Task: estimate the binary-encounter-Bethe (BEB) theory on G0W0 levels//ωB97X-D3(BJ) result for gaseous AsO2F (name: fluorodioxoarsenic) (remark: not checked against measurements).
Answer: electron-impact ionization rate coefficient (Maxwellian electrons, kT = 2 eV) 4.2e-17 m³/s, electron-impact ionization rate coefficient (Maxwellian electrons, kT = 3 eV) 5.5e-16 m³/s, electron-impact ionization rate coefficient (Maxwellian electrons, kT = 5 eV) 5.1e-15 m³/s and electron-impact ionization rate coefficient (Maxwellian electrons, kT = 10 eV) 3.5e-14 m³/s

Task: estimate the binary-encounter-Bethe (BEB) theory on Hartree-Fock orbitals with an ωB97M-V threshold result for gaseous Ni(allyl) (name: (allyl)nickel) (remark: not checked against measurements; its ionization threshold is unsure).
Answer: electron-impact ionization rate coefficient (Maxwellian electrons, kT = 2 eV) 7.9e-16 m³/s, electron-impact ionization rate coefficient (Maxwellian electrons, kT = 3 eV) 4e-15 m³/s and electron-impact ionization rate coefficient (Maxwellian electrons, kT = 5 eV) 1.9e-14 m³/s

Q: What does binary-encounter-Bethe (BEB) theory on G0W0 levels//ωB97X-D3(BJ) give for gaseous SnMe(NMe2) (name: (dimethylamido)(methyl)tin) (remark: not checked against measurements)?
A: The electron-impact ionization rate coefficient (Maxwellian electrons, kT = 2 eV) is 9.5e-16 m³/s, the electron-impact ionization rate coefficient (Maxwellian electrons, kT = 3 eV) is 5.8e-15 m³/s, the electron-impact ionization rate coefficient (Maxwellian electrons, kT = 5 eV) is 3e-14 m³/s and the electron-impact ionization rate coefficient (Maxwellian electrons, kT = 10 eV) is 1.3e-13 m³/s.

Q: What does binary-encounter-Bethe (BEB) theory on G0W0 levels//ωB97X-D3(BJ) give for gaseous S2Cl2 (name: disulfur dichloride) (remark: not checked against measurements)?
A: The electron-impact ionization rate coefficient (Maxwellian electrons, kT = 2 eV) is 3.7e-16 m³/s, the electron-impact ionization rate coefficient (Maxwellian electrons, kT = 3 eV) is 3.2e-15 m³/s, the electron-impact ionization rate coefficient (Maxwellian electrons, kT = 5 eV) is 2.1e-14 m³/s and the electron-impact ionization rate coefficient (Maxwellian electrons, kT = 10 eV) is 1.1e-13 m³/s.